Within r2SCAN+rVV10, ilmenite-type magnesium metagermanate in R$\bar{3}$ is found to have a self-trapping energy of the hole polaron of 0.799 eV and a self-trapped hole level depth of 2.14 eV. Within DFT-r2SCAN, Al$_2$SbP in I$\bar{4}$2d (remark: no self-trapped carrier was found) is found to have a self-trapping energy of the hole polaron of 0.00 eV. Within DFT-r2SCAN, Au2GaBS4 in I-4 (remark: no self-trapped carrier was found) is found to have a self-trapping energy of the hole polaron of 0.00 eV. BaZnOS in Cmcm was studied in r2SCAN+rVV10 (remark: no self-trapped carrier was found), where its self-trapping energy of the hole polaron equals 0.00 eV.